MgMo2O5 (Cmcm) (at 600 K) was studied in r²SCAN+U, where its κ_L along a in a single 100 nm grain equals 3.2 W m-1 K-1, its κ_L ∥ b (within one 100 nm grain) equals 2.4 W m-1 K-1 and its grain-interior phonon thermal conductivity parallel to c at 100 nm grain size equals 2.7 W m-1 K-1.

Within DFT (r2SCAN), BaGe4O9 (P321) (at 600 K) is found to have a κ_L along a in a single 100 nm grain of 1.3 W m-1 K-1, a κ_L ∥ b (within one 100 nm grain) of 1.3 W m-1 K-1 and a grain-interior phonon thermal conductivity parallel to c at 100 nm grain size of 3.0 W m-1 K-1.

YBi(PO4)2 (I-4m2) (at 300 K) was studied in DFT (r2SCAN), where its κ_L along a in a single 100 nm grain equals 4.0 W m-1 K-1, its κ_L ∥ b (within one 100 nm grain) equals 4.0 W m-1 K-1 and its grain-interior phonon thermal conductivity parallel to c at 100 nm grain size equals 6.4 W m-1 K-1.

Tl2ZrS3 (P2_1/m) (at 300 K) was studied in r²SCAN+rVV10, where its κ_L along a in a single 100 nm grain equals 0.52 W m-1 K-1, its κ_L ∥ b (within one 100 nm grain) equals 1.6 W m-1 K-1 and its grain-interior phonon thermal conductivity parallel to c at 100 nm grain size equals 0.45 W m-1 K-1.

olivine-type NaGdGeO4 (at 300 K) was studied in DFT (r2SCAN), where its κ_L along a in a single 100 nm grain equals 2.2 W m-1 K-1, its κ_L ∥ b (within one 100 nm grain) equals 3.4 W m-1 K-1 and its grain-interior phonon thermal conductivity parallel to c at 100 nm grain size equals 2.5 W m-1 K-1.

Within DFT (r2SCAN), Sr2RuNbO6 (I4/m) (at 600 K) is found to have a κ_L along a in a single 100 nm grain of 2.1 W m-1 K-1, a κ_L ∥ b (within one 100 nm grain) of 2.1 W m-1 K-1 and a grain-interior phonon thermal conductivity parallel to c at 100 nm grain size of 2.5 W m-1 K-1.

LiSrN (P4_2/mmc) (at 600 K) was studied in DFT (r2SCAN), where its κ_L along a in a single 100 nm grain equals 5.6 W m-1 K-1, its κ_L ∥ b (within one 100 nm grain) equals 5.6 W m-1 K-1 and its grain-interior phonon thermal conductivity parallel to c at 100 nm grain size equals 3.0 W m-1 K-1.

Na2MgSn (P6_3/mmc) (at 300 K) was studied in DFT (r2SCAN), where its κ_L along a in a single 100 nm grain equals 2.2 W m-1 K-1, its κ_L ∥ b (within one 100 nm grain) equals 2.2 W m-1 K-1 and its grain-interior phonon thermal conductivity parallel to c at 100 nm grain size equals 1.1 W m-1 K-1.

MgZn2WN4 (I-42m) (at 600 K) was studied in DFT (r2SCAN), where its κ_L along a in a single 100 nm grain equals 8.4 W m-1 K-1, its κ_L ∥ b (within one 100 nm grain) equals 8.4 W m-1 K-1 and its grain-interior phonon thermal conductivity parallel to c at 100 nm grain size equals 8.8 W m-1 K-1.

RbSb2 (C2/m) (at 300 K) was studied in r²SCAN+rVV10, where its κ_L along a in a single 100 nm grain equals 0.47 W m-1 K-1, its κ_L ∥ b (within one 100 nm grain) equals 1.1 W m-1 K-1 and its grain-interior phonon thermal conductivity parallel to c at 100 nm grain size equals 0.53 W m-1 K-1.

Within DFT (r2SCAN), SrBe2N2 (I4/mcm) (at 300 K) is found to have a κ_L along a in a single 100 nm grain of 15 W m-1 K-1, a κ_L ∥ b (within one 100 nm grain) of 15 W m-1 K-1 and a grain-interior phonon thermal conductivity parallel to c at 100 nm grain size of 5.0 W m-1 K-1.

MoO2 (R3m) (at 300 K) was studied in r²SCAN+U+rVV10, where its κ_L along a in a single 100 nm grain equals 73 W m-1 K-1, its κ_L ∥ b (within one 100 nm grain) equals 73 W m-1 K-1 and its grain-interior phonon thermal conductivity parallel to c at 100 nm grain size equals 1.8 W m-1 K-1.

Ga5As3S3 (Pmm2) (at 600 K) was studied in DFT (r2SCAN), where its κ_L along a in a single 100 nm grain equals 5.5 W m-1 K-1, its κ_L ∥ b (within one 100 nm grain) equals 2.0 W m-1 K-1 and its grain-interior phonon thermal conductivity parallel to c at 100 nm grain size equals 2.9 W m-1 K-1.

SrGeWO6 (P312) (at 300 K) was studied in DFT (r2SCAN), where its κ_L along a in a single 100 nm grain equals 3.5 W m-1 K-1, its κ_L ∥ b (within one 100 nm grain) equals 3.5 W m-1 K-1 and its grain-interior phonon thermal conductivity parallel to c at 100 nm grain size equals 2.1 W m-1 K-1.

RbCuO2 (Cmcm) (at 300 K) was studied in DFT (r2SCAN), where its κ_L along a in a single 100 nm grain equals 1.0 W m-1 K-1, its κ_L ∥ b (within one 100 nm grain) equals 1.6 W m-1 K-1 and its grain-interior phonon thermal conductivity parallel to c at 100 nm grain size equals 11 W m-1 K-1.

Within DFT (r2SCAN), CuAl5Se8 (C2) (at 600 K) is found to have a κ_L along a in a single 100 nm grain of 1.7 W m-1 K-1, a κ_L ∥ b (within one 100 nm grain) of 1.9 W m-1 K-1 and a grain-interior phonon thermal conductivity parallel to c at 100 nm grain size of 1.8 W m-1 K-1.

Within DFT (r2SCAN), Ca3MgSn2 (Ibam) (at 300 K) is found to have a κ_L along a in a single 100 nm grain of 1.4 W m-1 K-1, a κ_L ∥ b (within one 100 nm grain) of 1.2 W m-1 K-1 and a grain-interior phonon thermal conductivity parallel to c at 100 nm grain size of 1.9 W m-1 K-1.

Ba2FeO3F (P4/nmm) (at 300 K) was studied in r²SCAN+U, where its κ_L along a in a single 100 nm grain equals 3.9 W m-1 K-1, its κ_L ∥ b (within one 100 nm grain) equals 3.9 W m-1 K-1 and its grain-interior phonon thermal conductivity parallel to c at 100 nm grain size equals 1.3 W m-1 K-1.

Within r²SCAN+U, Co2(AsO4)Cl (P2_1/m) (at 600 K) is found to have a κ_L along a in a single 100 nm grain of 1.8 W m-1 K-1, a κ_L ∥ b (within one 100 nm grain) of 2.1 W m-1 K-1 and a grain-interior phonon thermal conductivity parallel to c at 100 nm grain size of 1.2 W m-1 K-1.

MgCrF4 (C2/c) (at 300 K) was studied in r²SCAN+U, where its κ_L along a in a single 100 nm grain equals 4.4 W m-1 K-1, its κ_L ∥ b (within one 100 nm grain) equals 1.8 W m-1 K-1 and its grain-interior phonon thermal conductivity parallel to c at 100 nm grain size equals 4.6 W m-1 K-1.

Within DFT (r2SCAN), EuIr2P2 (P3221) (at 600 K) is found to have a κ_L along a in a single 100 nm grain of 1.6 W m-1 K-1, a κ_L ∥ b (within one 100 nm grain) of 1.6 W m-1 K-1 and a grain-interior phonon thermal conductivity parallel to c at 100 nm grain size of 2.9 W m-1 K-1.

MgBeSi2As4 (I-4) (at 300 K) was studied in DFT (r2SCAN), where its κ_L along a in a single 100 nm grain equals 12 W m-1 K-1, its κ_L ∥ b (within one 100 nm grain) equals 12 W m-1 K-1 and its grain-interior phonon thermal conductivity parallel to c at 100 nm grain size equals 10 W m-1 K-1.

Li2CaSiO4 (I-42m) (at 600 K) was studied in DFT (r2SCAN), where its κ_L along a in a single 100 nm grain equals 3.9 W m-1 K-1, its κ_L ∥ b (within one 100 nm grain) equals 3.9 W m-1 K-1 and its grain-interior phonon thermal conductivity parallel to c at 100 nm grain size equals 2.6 W m-1 K-1.

Mg2NiO3 (Immm) (at 300 K) was studied in r²SCAN+U, where its κ_L along a in a single 100 nm grain equals 18 W m-1 K-1, its κ_L ∥ b (within one 100 nm grain) equals 14 W m-1 K-1 and its grain-interior phonon thermal conductivity parallel to c at 100 nm grain size equals 12 W m-1 K-1.

matlockite-type BaIF (at 600 K) was studied in r²SCAN+rVV10, where its κ_L along a in a single 100 nm grain equals 1.1 W m-1 K-1, its κ_L ∥ b (within one 100 nm grain) equals 1.1 W m-1 K-1 and its grain-interior phonon thermal conductivity parallel to c at 100 nm grain size equals 0.64 W m-1 K-1.

Rb2AgNbS4 (Fddd) (at 300 K) was studied in r²SCAN+rVV10, where its κ_L along a in a single 100 nm grain equals 0.61 W m-1 K-1, its κ_L ∥ b (within one 100 nm grain) equals 0.31 W m-1 K-1 and its grain-interior phonon thermal conductivity parallel to c at 100 nm grain size equals 0.31 W m-1 K-1.

Within DFT (r2SCAN), Rh2O3(II) (at 600 K) is found to have a κ_L along a in a single 100 nm grain of 11 W m-1 K-1, a κ_L ∥ b (within one 100 nm grain) of 13 W m-1 K-1 and a grain-interior phonon thermal conductivity parallel to c at 100 nm grain size of 14 W m-1 K-1.

Within r²SCAN+rVV10, BaAu2GeS4 (I222) (at 300 K) is found to have a κ_L along a in a single 100 nm grain of 1.9 W m-1 K-1, a κ_L ∥ b (within one 100 nm grain) of 0.51 W m-1 K-1 and a grain-interior phonon thermal conductivity parallel to c at 100 nm grain size of 0.90 W m-1 K-1.

Within DFT (r2SCAN), BaSi(BO3)2 (R-3) (at 600 K) is found to have a κ_L along a in a single 100 nm grain of 4.8 W m-1 K-1, a κ_L ∥ b (within one 100 nm grain) of 4.8 W m-1 K-1 and a grain-interior phonon thermal conductivity parallel to c at 100 nm grain size of 1.1 W m-1 K-1.

Within r²SCAN+rVV10, MgCdSn2As4 (I-4) (at 300 K) is found to have a κ_L along a in a single 100 nm grain of 3.2 W m-1 K-1, a κ_L ∥ b (within one 100 nm grain) of 3.2 W m-1 K-1 and a grain-interior phonon thermal conductivity parallel to c at 100 nm grain size of 2.7 W m-1 K-1.

Within DFT (r2SCAN), RbCuHfSe2S (Cmcm) (at 300 K) is found to have a κ_L along a in a single 100 nm grain of 2.4 W m-1 K-1, a κ_L ∥ b (within one 100 nm grain) of 0.45 W m-1 K-1 and a grain-interior phonon thermal conductivity parallel to c at 100 nm grain size of 2.3 W m-1 K-1.

LaBiO4 (C2/c) (at 600 K) was studied in DFT (r2SCAN), where its κ_L along a in a single 100 nm grain equals 2.3 W m-1 K-1, its κ_L ∥ b (within one 100 nm grain) equals 1.6 W m-1 K-1 and its grain-interior phonon thermal conductivity parallel to c at 100 nm grain size equals 2.1 W m-1 K-1.